DFT results

Within r2SCAN, H₆HfMg in R3 is found to have a formation enthalpy of -0.21 eV per atom. Al₁₅Ta₂Ti₃ in Fmmm was studied in PBE, where its formation enthalpy equals -0.37 eV per atom. ordered Mg₀.₇₅Zn₀.₂₅S in P2/m was studied in r2SCANh, where its formation enthalpy equals -1.47 eV per atom. Within r2SCAN+D4, Br₆N₃P₃ in R3m is found to have a formation enthalpy of -0.38 eV per atom.